| Formula | Case | Method | Remark | Shortest Zn–O bond length [Å] | Longest Zn–O bond length [Å] | Interatomic distance of the Zn-N bond (substrate to adsorbate) [Å] |
|---|---|---|---|---|---|---|
| pristine surface of amorphous InGaZnO4 | surface Zn atom (bonded to 3 O, and to N of the adsorbate; 1.6 Å below the adsorbate-free surface's top heavy atom) beside reacted Ti(NMe2)4 (split into C6H18N3Ti (on O and Zn) and C2H6N (on Ga)), adsorption density 0.86 nm⁻² | r²SCAN+rVV10 | one small patch, and a learned potential made the glass; other products may be lower | 1.93 | 2.02 | 2.07 |